Computed values

bare (0001)-oriented β-Si3N4 surface, C atom (in C3H7O; bonded to H, O and 2 C) of reacted iPrOH (split into C3H7O (on Si) and H (on N)), 0.67 nm⁻² coverage by r2SCAN on r2SCAN+rVV10 geometries (remark: the surface is metastable, as it has a lower form; other products may be lower) => Bader charge on C in the ground state 0.52 e, net Bader charge of the core-ionized carbon atom, core-hole charge included -0.56 e, Bader electrons gained by the adsorbate upon core-hole creation (overestimates the charge transfer) 0.12
4H-silicon carbide (P63mc), F–Sc defect pair (F_C–Sc_Si), 4H polytype, 0 charge state, at the C site with 4 Si neighbors at 1.89 Å and the Si site with 4 C neighbors at 1.89–1.90 Å by DFT (r2SCAN) => ⟨q_Bader⟩ over 2 C atoms at 2.5 Å from the defect centre -2.60 e, net Bader charge of one silicon atom located 2.5 Å from the center of the defect, for the lower-valued of 2 kinds of site there 2.02 e, Bader charge of one Si atom 2.5 Å from the defect center (higher value of the 2 types at that distance) 2.86 e, net atomic charge from Bader analysis for one Si atom 2.6 Å from the center of the defect 2.02 e, net atomic charge from Bader analysis for one C atom 2.9 Å from the center of the defect -2.63 e, ⟨q_Bader⟩ over 2 C atoms at 3.0 Å from the defect centre -2.76 e
h-boron nitride, C at the B position (C_B), at the measured lattice, charge -1, atom: C with 3 N at 1.49 Å, part of the defect by DFT (r2SCAN) => ground-state Bader charge of C 0.79 e
bare InP(110) surface, C atom (in C2H6In; bonded to 3 H and In; C-In 2.16 Å) of the adsorbed product of the step InMe3 → InMe2* + Me*, 0.68 nm⁻² coverage by r2SCAN on r2SCAN+rVV10 geometries (remark: the product may have lower forms) => Bader charge on C in the ground state -0.37 e, net Bader charge of the core-ionized carbon atom, core-hole charge included -1.21 e, Bader electrons gained by the adsorbate upon core-hole creation (overestimates the charge transfer) 0.31
(101)-oriented α-cristobalite SiO2 with 4.9 × 10¹⁴ surface OCH3 groups/cm², C atom (in CO; bonded to O, and to O and C of the surface) of reacted CO (turned into C2H3O (with CH3 from the slab, on O)), 0.61 nm⁻² coverage by r2SCAN on r2SCAN+rVV10 geometries (remark: other products may be lower; less sure, as electrons probably drifted into a level that the hole pulls down) => net Bader charge of the core-ionized carbon atom, core-hole charge included 0.51 e, Bader electrons gained by the adsorbate upon core-hole creation (overestimates the charge transfer) 1.23
OH-terminated m-HfO2(001) (7.6 bridging OH nm⁻²), C atom (bonded to H and 2 O) of intact adsorbed HCOOH, 0.95 nm⁻² coverage by r2SCAN on r2SCAN+rVV10 geometries (remark: at best metastable, as a reacted form is lower; less sure, as electrons probably drifted into a level that the hole pulls down) => net Bader charge of the core-ionized carbon atom, core-hole charge included 0.55 e, Bader electrons gained by the adsorbate upon core-hole creation (overestimates the charge transfer) 0.37
bare C54-TiSi2(001), C atom (bonded to O and Mo, and to 2 Si and Ti of the surface; one of 2 alike) of intact adsorbed Mo(CO)6, coverage 0.64 per nm² by r2SCAN on r2SCAN+rVV10 geometries (remark: the thin slab distorts; the surface is metastable, as it has a lower form; at best metastable, as a reacted form is lower) => Bader charge on C in the ground state -1.06 e, net Bader charge of the core-ionized carbon atom, core-hole charge included -1.25 e, Bader electrons gained by the adsorbate upon core-hole creation (overestimates the charge transfer) 0.85
bare In0.5Ga0.5As(110) surface, C atom (bonded to 3 H and N; one of 2 alike) of intact adsorbed SiMe3(NMe2), 0.69 nm⁻² coverage by r2SCAN on r2SCAN+rVV10 geometries (remark: the alloy is an ordered stand-in) => Bader charge on C in the ground state 0.29 e, net Bader charge of the core-ionized carbon atom, core-hole charge included -0.80 e, Bader electrons gained by the adsorbate upon core-hole creation (overestimates the charge transfer) 0.17, range of initial-state C 1s core-level shifts among like atoms (max − min) 0.05 eV
hydroxylated wurtzite ZnO(0001) (5.6 bridging OH/nm²), C atom (in C2H6Al; bonded to 3 H and Al; C-Al 2.02 Å) of reacted AlMe3 (split into C2H6Al (on O) and CH3 (on Zn)), 0.92 nm⁻² coverage by r2SCAN on r2SCAN+rVV10 geometries (remark: the slab has an unscreened polarization field; other products may be lower) => Bader charge on C in the ground state -0.61 e, net Bader charge of the core-ionized carbon atom, core-hole charge included -1.33 e, Bader electrons gained by the adsorbate upon core-hole creation (overestimates the charge transfer) 0.16
pristine Pt(111), C atom (in CH3; bonded to 3 H, and to Pt of the surface) of the adsorbed product of the step AlMe2(OiPr) → AlMe(OiPr)* + Me*, 0.94 nm⁻² coverage by r2SCAN on r2SCAN+rVV10 geometries (remark: the program warned about the relaxation's electronic state; the product may have lower forms) => Bader charge on C in the ground state -0.11 e, net Bader charge of the core-ionized carbon atom, core-hole charge included -1.07 e, Bader electrons gained by the adsorbate upon core-hole creation (overestimates the charge transfer) 0.77
Si(100)-(2×1), with one H on each dimer atom, C atom (in C4H10O2Sb; bonded to 3 H and C; one of 2 alike) of the adsorbed product of the step Si-H* + Sb(OEt)3 → Si-Sb(OEt)2* + EtOH, coverage 0.85 per nm² by r2SCAN on r2SCAN+rVV10 geometries (remark: the product may have lower forms) => Bader charge on C in the ground state 0.05 e
pristine Mo(110), C atom (bonded to 2 F, and to 3 Mo of the surface) of intact adsorbed CF2, 0.89 nm⁻² coverage by r2SCAN on r2SCAN+rVV10 geometries (remark: at best metastable, as a reacted form is lower) => Bader charge on C in the ground state 0.44 e, net Bader charge of the core-ionized carbon atom, core-hole charge included -0.06 e, Bader electrons gained by the adsorbate upon core-hole creation (overestimates the charge transfer) 0.96